Simulation summary

| Formula | Space group | Case | Theory | Remark | Result |
|---|---|---|---|---|---|
| reaction Rh(EtCp)(cod)* + O* → Rh(cod)* + cyclo[C(CH2CH3)(O)CHCHCHCH]* on Rh(111) | - | cod: 1,5-cyclooctadiene | rev-vdW-DF2 | this method puts whole depositions too far uphill | ΔE of reaction with adsorbates at infinite separation -1.09 eV |
| OsBr3⁺ → Br⁺ + OsBr2 in the gas phase | - | - | ωB97M-V//ωB97X-D3(BJ) | not checked against measurements | ΔE of dissociation at 0 K 5.44 eV |
| Mo(110), with half a layer of O in threefold hollows (2×1) | - | N atom (in H6NSi3; bonded to 3 Si) of reacted trisilylamine (split into H6NSi3 (on Mo and O) and 3 × H (on Mo)), coverage 0.89 per nm² | r2SCAN ΔSCF on r2SCAN+rVV10 geometries | not checked against measurements; other products may be lower | N 1s CLS relative to N coordinated to 3 Si in an isolated SiH3(NSi2H6) molecule, with the pre-adsorption surface work function added -1.16 eV; initial-state N 1s binding energy shift (vs. N bound to 3 Si in gaseous SiH3(NSi2H6), work function of the adsorbate-free surface added) 0.94 eV; relaxation contribution to the N 1s chemical shift relative to N bonded to 3 Si in the free SiH3(NSi2H6) molecule, after addition of the adsorbate-free substrate's work function -2.10 eV |
| TiSi2 | Fddd | H hopping between interstitial positions, no tunneling, with a the shortest axis and c the longest, in the fastest direction, along [010], under 1 bar of H2, as if the solution stayed dilute and no compound formed | RPBE + harmonic transition-state theory on rescaled r2SCAN geometries and vibrations | not checked against measurements | log₁₀[Φ/(atoms m⁻¹ s⁻¹)] at 100 °C 4.7; log₁₀[Φ/(atoms m⁻¹ s⁻¹)] at 400 °C 11.3; log₁₀[Φ/(atoms m⁻¹ s⁻¹)] at 800 °C 14.4 |
| Ni adatom on Al/Ni-terminated D513 Ni2Al3(01-11) | - | ideal cut, lowest-energy termination | r²SCAN | not checked against measurements; a lower form of the defect may exist; uses lower magnetic states in which it wasn't relaxed; this ideal face wouldn't be stable in equilibrium | Vineyard prefactor for hopping along [100] 7.1 THz; unstable-mode frequency at the saddle point, [100] hop (magnitude) 2.6 THz |
| gas-phase reaction Zr(tBu)4 → Zr(tBu)3 + tBu | - | - | a collision-limit estimate on r2SCAN-D4//PBE0-D3(BJ) | not checked against measurements | log10(k∞,max/s⁻¹) at 200 °C -2.7; log10(k∞,max/s⁻¹) at 300 °C 1.5; log10(k∞,max/s⁻¹) at 400 °C 4.5 |
| reaction RuF2(CO)4(g) + e⁻ → RuF(CO)4⁻(g) + F(g) | - | - | PBE0-D3(BJ)//ωB97X-D3(BJ) | not checked against measurements | thermodynamic energy threshold E_thr at 0 K 1.12 eV |
| the gas-phase dissociative electron attachment e⁻ + GeMe3Cl → GeMe3⁻ + Cl | - | - | ωB97M-V//ωB97X-D3(BJ) | not checked against measurements | thermodynamic energy threshold E_thr at 0 K 3.29 eV |
| surface reaction MoCl5* + H* → MoCl4* + HCl* on the Si-terminated Mo5Si3(110) surface | - | - | RPBE//rev-vdW-DF2 | only an estimate, as no saddle converged; further bonds break past the saddle | barrier height from the separately adsorbed reactants 2.27 eV |
| first transition state in the aqueous cleavage of the Si-C bond of SiF3-CH3 (a cluster model of a low-k organosilicate) by two HF | - | 3 further explicit waters, etchant at 1 mol/L, its parts already together, associative path; at this point: Si-F forms and H transfer | ωB97M-V/SMD//B3LYP-D4 | - | Si-C Wiberg bond order (bond to the leaving group) 0.83; q_IAO(central Si) 1.98 e; net atomic charge of the leaving C from IAO population analysis -0.94 e; bond order (Wiberg) of the nascent Si–F bond 0.17 |
| Pd | Fm-3m | solute In on the (111) surface, unreconstructed, with the A step (close-packed, with a square microfacet), on the vicinal (557) surface with terraces 13.4 Å wide, one In per 8.2 Å of step, relative to In in place of a top-layer Pd atom in the terrace's middle | GGA-PBEsol | not checked against measurements | E_site (solute replacing Pd at the step edge) -0.03 eV; substitutional site energy at a surface-layer Pd position at the step bottom 0.11 eV; site energy as a step-attached adatom (extra Pd atom referenced to the bulk) 0.26 eV; energy of the terrace adatom site, with the extra Pd atom at its bulk chemical potential 1.07 eV |
| a-SiO2 surface, OH coverage 4.1 nm⁻² | - | reaction O-H* + SiH4 → O-SiH3* + H2 (first ligand exchange), 1.45 nm² cell | RPBE//r2SCAN+rVV10 | r2SCAN+rVV10 missed its lab check on barriers; one patch of a glass that a learned potential made | activation energy with respect to the adsorbed reactant 1.53 eV; ETS − E(separated reactants) 1.67 eV; reverse activation energy from the adsorbed products 2.21 eV; energetic span δE, max(Ej − Ei) with state j after state i, desorption included 1.67 eV |
| gas-phase ion-pair formation e⁻ + Si2Me6 → SiMe2(SiMe3)⁺ + CH3⁻ + e⁻ | - | - | B2GP-PLYP-D3(BJ)//ωB97X-D3(BJ) | not checked against measurements | thermodynamic energy threshold E_thr at 0 K 9.74 eV |
| ZrC | Fm-3m | H interstitial, most stable site, H next to 1 C, H taken from H2 gas | PBEsol on rescaled r2SCAN geometries | not checked against measurements | solution energy E_sol excluding zero-point energy 0.51 eV; energy of dissolution (r2SCAN ZPVE included) 0.68 eV |
| amorphous InGaZnO4 cooled from the melt at 3 K/ps | - | Ga atom (bonded to 4 O; to 5 O without the defect; 1.77 Å from the defect) at an O vacancy (charge 0; the missing O was bonded to 1 In, 1 Ga and 2 Zn; nearest metals In at 1.5 Å, Ga at 1.8 Å, Zn at 2.2 Å, Zn at 2.7 Å and Ga at 3.5 Å) | r²SCAN | such values missed their lab check; a learned potential made the glass; includes a lasting rearrangement of the glass | C_Q(⁷¹Ga) 11.6 MHz; electric field gradient asymmetry parameter 0.58 |
| Ru(0001) (clean surface) | - | reaction Ta(NtBu)(NMe2)3 → Ta(NtBu)(NMe2)2* + NMe2* (Ta(NtBu)(NMe2)3 = (tert-butylimido)tris(dimethylamido)tantalum) at a full inhibitor layer of (dimethylamino)trimethylsilane (bound by SiMe3(NMe2) → SiC5H14N* + ½ H2; 1.9 per nm²), less one molecule per cell,, 1.57 nm² cell | r2SCAN+rVV10 | not checked against measurements | reaction energy to the adsorbed products, relative to the separated reactants -2.27 eV |
| Cp adsorbed on Al/Ir-terminated IrAl(110) | - | - | rev-vdW-DF2 | - | d_min(C–Ir), adsorbate C to surface Ir 2.22 Å; d_min(C–Al), adsorbate C to surface Al 2.54 Å; longest C-C bond length in the adsorbate 1.50 Å |
| BHCl* → BCl* + H* on Ir(111) | - | - | rev-vdW-DF2 | not checked against measurements | ΔE of reaction with adsorbates at infinite separation -1.00 eV |
| gaseous Ag(C2H4)⁻ | - | singlet, in loosely held pieces, anion of: (ethylene)silver | ωB97X-D3(BJ) | - | minimum internuclear distance r_min(Ag–C) 4.124 Å |
| hydroxylated (001) surface of anatase TiO2 with 4.7 terminal OH groups per nm² | - | surface O atom (bonded to H and Ti, and to Ti of the adsorbate; 0.4 Å above the adsorbate-free surface's top heavy atom) beside the adsorbed product of the step O-H* + TiCl4 → O-TiCl3* + HCl, coverage 0.78 per nm² | HSE06 ΔSCF on r2SCAN+rVV10 geometries | its lab check passed, but had no case like this; the real surface's full reconstruction is left out; the product may have lower forms | O 1s binding energy (referenced to the vacuum level of the adsorbate-free surface, calibrated to one measured line) 537.73 eV; O 1s BE shift from the substrate signal 1.97 eV |
| perovskite BaTiO3 with 1 Al for Ti and 1 Ta for Ti in 8 formula units | - | lowest arrangement found, stress-free, space group Cm, pseudocubic axes a ≤ b ≤ c, single domain at 0 K and fixed strain | r2SCAN+rVV10 with PBEsol's Born charges and ε∞ | this method missed its lab check; seems to include a switch that may be irreversible; the cell is polar, so this may be a frozen ferroelectric's response | large-signal permittivity along b over ±1 MV/cm 108; induced polarization ΔPb at 1 MV/cm (E ∥ b, polarity with the weaker response) 5.01 μC/cm2; Wst (1 MV/cm, E ∥ b, stiffer sense) 2.39 J/cm³; ΔPb from 0 to 1 MV/cm (E ∥ b, softer sense) 13.85 μC/cm2; dielectric energy density at 1 MV/cm applied in the more easily polarised sense of the b axis 5.47 J/cm³ |
| O interstitial in an amorphous Ga-Zn mixed oxide (Ga:Zn = 5:1 by moles of metal) | - | charge -1, with O bonded to Ga at 1.83 Å, Zn at 1.87 Å, Ga at 1.89 Å | r²SCAN | a learned potential made the glass | QTAIM charge of that O atom -1.29 e |
| amorphous form of Ga2O3 | - | O atom (neighbours Ga at 1.85 Å (which has 4 O), Ga at 1.89 Å (5 O), Ga at 2.04 Å (5 O); 2.37 Å from the defect) at an O vacancy (charge +2; the missing O was bonded to 3 Ga; nearest metals Ga at 2.1 Å, Ga at 2.1 Å, Ga at 2.3 Å, Ga at 2.7 Å and Ga at 3.1 Å) | HSE06 on r2SCAN geometries | such values missed their lab check; a learned potential made the glass | C_Q(¹⁷O) 6.79 MHz; electric field gradient asymmetry parameter 0.40 |
| gaseous PCl2(NHMe) | - | name: dichloro(methylamino)phosphine | ωB97X-D3(BJ) | - | shortest distance from the central phosphorus atom to a ligand chlorine atom 2.062 Å; longest P–Cl distance from the central atom to a ligand 2.080 Å; P–N interatomic distance 1.654 Å; chlorine–phosphorus–chlorine angle 97 °; narrowest Cl–P–N angle 101 °; maximum Cl-P-N angle 103 ° |
| pristine TiN(100) | - | N atom (in C6H18N3Sn; bonded to 2 C and Sn, and to Ti of the surface; one of 2 alike) of reacted Sn(NMe2)4 (split into C6H18N3Sn (on Ti) and C2H6N (on Ti)), coverage 0.86 per nm² | PBEsol ΔSCF on r2SCAN+rVV10 geometries | not checked against measurements; other products may be lower; the hole is probably overscreened in this small cell | N 1s BE shift vs. N bonded to 2 C and Sn in Sn(NMe2)4(g) (WF of adsorbate-free surface added) -1.76 eV |
| wurtzite GaN doped with 8.33% La on the cation sites | - | (0001) film at -1% biaxial strain, one quasi-random Ga44La4N48 cell | GGA-PBEsol | not checked against measurements | cell parameter a 3.220 Å; c 5.287 Å |
| MgO | Fm-3m | P on O's site | G₀W₀@r2SCAN + r2SCAN relaxation energies | the host's gap may be too narrow; not converged with the cell's size; not checked against measurements | ε(0/−1) − Ev 3.94 eV |
| gaseous P(tBu)Cl | - | name: (tert-butyl)chlorophosphorus | ωB97M-V//ωB97X-D3(BJ) | not checked against measurements | adiabatic IE 7.66 eV |
| gas-phase dissociative electron attachment e⁻ + c-C3F6O → C3F5O⁻ (SMILES FC(F)(F)[C]1OC1(F)F) + F | - | parent molecule: hexafluoropropylene oxide | ωB97M-V//ωB97X-D3(BJ) | not checked against measurements | thermodynamic energy threshold E_thr at 0 K 2.42 eV |
| YMgIn | P-62m | r2SCAN structure | r2SCAN with spin–orbit coupling + Boltzmann transport with a constant relaxation time | the same calculation in r2SCAN missed its lab check on Hall coefficients for a constant mean free path; the mean Hall coefficient's sign depends on the scattering that is assumed; so anisotropic that a polycrystal's value can lie far from the mean | normal Hall coefficient at 295 K (low field along a, negative for n-type conduction) -17.0 ×10⁻¹⁰ m³/C; ordinary Hall coefficient R0 in the low-field limit (T = 295 K, H ∥ c, negative for electrons) 115 ×10⁻¹⁰ m³/C; directionally averaged low-field Hall coefficient R0 at T = 295 K 26.9 ×10⁻¹⁰ m³/C |
| the reaction SiHCl3* → SiCl3* + H* on Ru/Si-terminated CsCl-type RuSi(110) | - | - | harmonic transition-state theory on RPBE//rev-vdW-DF2 | the path may rise further; it probably has a faster way to split; only an estimate, as no saddle converged | log10 of the reverse rate constant in s⁻¹ at 300 °C, per site at unit coverages 3.2; log10 of the reaction probability per gas-surface collision at 300 °C -8.0 |
| isolated neutral Be–Pd diatomic system | - | lowest electronic state found, positive if the Pd end is positive | scalar-relativistic r2SCAN | - | dipole moment μ at an interatomic distance of 0.4 Å -2.38 D; dipole moment μ at an interatomic distance of 0.45 Å -2.59 D; dipole moment μ at an interatomic distance of 0.5 Å -2.78 D; dipole moment μ at an interatomic distance of 0.6 Å -3.36 D; dipole moment μ at an interatomic distance of 0.7 Å -4.56 D; dipole moment μ at an interatomic distance of 0.8 Å -5.40 D |